Simulation summary

At the ωB97M-V/SMD//B3LYP-D4 level, the second transition state in the aqueous cleavage of the Si-O bond of Si(OH)F2-OSiH3 (a cluster model of SiO2) by HF with acetic acid (3 further explicit waters, etchant at 1 mol/L, its parts already together, associative path; at this point: H transfer) shows a Wiberg bond index of the Si–O bond to the leaving group of 0.45, an intrinsic atomic orbital (IAO) charge on the Si center of 2.01 e and an intrinsic atomic orbital (IAO) charge of the departing oxygen of -0.91 e.

According to ωB97M-V/SMD//B3LYP-D4, the third transition state in the aqueous cleavage of the Si-O bond of Si(OH)2-O in the ring Si(OH)2O(Si(OH)2O) (a cluster model of strained SiO2) by water (helped by H3PO4) (3 further explicit waters, etchant at 1 mol/L, associative path; at this point: Si-O breaks and H transfer) has a Wiberg bond index of the Si–O bond to the leaving group of 0.31, an intrinsic atomic orbital (IAO) charge on the Si center of 1.89 e and an intrinsic atomic orbital (IAO) charge of the departing oxygen of -1.01 e.

At the ωB97M-V/SMD//B3LYP-D4 level, the second intermediate in the aqueous cleavage of the Si-O bond of Si(OH)3-OSiF3 (a cluster model of SiO2) by water (3 further explicit waters, in pure water, associative path; at this point: adduct) shows a Wiberg bond index of the Si–O bond to the leaving group of 0.48, an intrinsic atomic orbital (IAO) charge on the Si center of 1.88 e and an intrinsic atomic orbital (IAO) charge of the departing oxygen of -1.04 e.

According to ωB97M-V/SMD//B3LYP-D4, the first saddle point along the reaction coordinate for Si–O cleavage by NH2O⁻ in water (SiO2 modeled as a Si(OSiH3)2(OH)-OSiH3 cluster) (3 further explicit waters, etchant at 1 mol/L, associative path; at this point: Si-O forms and 2 H transfers) has a Wiberg bond index of the Si–O bond to the leaving group of 0.61, an intrinsic atomic orbital (IAO) charge on the Si center of 1.87 e, an intrinsic atomic orbital (IAO) charge of the departing oxygen of -1.03 e and a Wiberg bond index (WBI) for the incipient Si–O bond of 0.24.